First-principles data

We ran HSE06 on PtPdNa4H4 [Cmmm, No. 65] (remark: doubtful: it includes the strain energy of another functional's geometry) and found that its formation energy is -0.4 eV/atom.

When Ca4NaB3N6 [Im-3m, No. 229] is calculated with SG4, the formation energy is -1.0 eV/atom.

When Pb2Ge3Si3 [Amm2, No. 38] is calculated with mBEEF, the formation energy is 0.3 eV/atom.

When Ag4SnSb [C2/m] is calculated with PET-OMAD-S (machine-learned potential), the formation energy is 0.0 eV/atom.

When BaSeSO6 [R3, No. 146] is calculated with rVV10, the formation energy is -1.5 eV/atom.

We ran r2SCAN on Ni5Ge [Cmmm, No. 65] and found that its formation energy is -0.1 eV/atom.

When InTaTiC [P-6m2, No. 187] is calculated with BLYP, the formation energy is -0.6 eV/atom.

We ran vdW-DF-C09 on Rb4H2O2BrCl [Pm] and found that its formation energy is -1.8 eV/atom.

We ran HSE06 on WNbC [P4/nmm, No. 129] (remark: doubtful: it includes the strain energy of another functional's geometry) and found that its formation energy is -0.4 eV/atom.

When V4NbC4 [I4/m] is calculated with WC (remark: doubtful: it includes the strain energy of another functional's geometry), the formation energy is -0.6 eV/atom.

We ran HSE06 on Au8NbTa [Cmmm, No. 65] and found that its formation energy is -0.1 eV/atom.

We ran r2SCAN on SnZnLiNaSe4 [Pc, No. 7] and found that its formation energy is -0.9 eV/atom.

We ran PET-MAD-S 1.6 (machine-learned potential) on Zn5BeS4Te2 [P3m1, No. 156] and found that its formation energy is -0.8 eV/atom.

We ran AM05 on BeZn2CdSe4 [P-42m] (remark: doubtful: it includes the strain energy of another functional's geometry) and found that its formation energy is -0.6 eV/atom.

When CdCa4SrSe6 [C2/m, No. 12] is calculated with HSE06, the formation energy is -1.9 eV/atom.

When CuPt2Y [I4/mmm, No. 139] is calculated with PET-OMAD-S (machine-learned potential), the formation energy is -0.7 eV/atom.

We ran r2SCAN on BaSrNI [P-3m1, No. 164] and found that its formation energy is -1.4 eV/atom.

When La2ScSn2 [Immm] is calculated with mBEEF, the formation energy is -0.8 eV/atom.

We ran PET-OMAD-S (machine-learned potential) on AlGa3PAs3 [Pmm2, No. 25] and found that its formation energy is -0.4 eV/atom.

When ZnPtBa [P-6m2, No. 187] is calculated with rSCAN (remark: doubtful: it includes the strain energy of another functional's geometry), the formation energy is -0.7 eV/atom.

When CdK4AsP [R3m, No. 160] is calculated with PBEsol, the formation energy is -0.4 eV/atom.

We ran LDA on La2Mg2Sb2N [I4/mmm, No. 139] and found that its formation energy is -1.1 eV/atom.

We ran PBEsol on Al2Ga2InP5 [R3m, No. 160] and found that its formation energy is -0.4 eV/atom.

When Cs2NaLuF6 [Fm-3m] is calculated with HSE06, the formation energy is -3.4 eV/atom.

When TiYBr2Cl4 [P1, No. 1] is calculated with HSE06+D3(BJ), the formation energy is -2.2 eV/atom.

We ran r2SCAN on MoW2Ta [Imm2, No. 44] and found that its formation energy is -0.1 eV/atom.

When NaK2AlF6 [Fm-3m] is calculated with HSE06, the formation energy is -3.3 eV/atom.

When GaSr3PO3 [P63/mmc, No. 194] is calculated with BLYP+D3(BJ) (remark: doubtful: it includes the strain energy of another functional's geometry), the formation energy is -2.2 eV/atom.

We ran rVV10 on H2As2ZrO6 [P-3m1] and found that its formation energy is -1.6 eV/atom.

We ran HSE06 on Zn2MgP2 [P-3m1, No. 164] (remark: doubtful: it includes the strain energy of another functional's geometry) and found that its formation energy is -0.5 eV/atom.

When CuAuZnPbSe4 [I-4] is calculated with BEEF-vdW, the formation energy is -0.3 eV/atom.

When TiK2F4Cl2 [C2/m, No. 12] is calculated with HSE06, the formation energy is -2.9 eV/atom.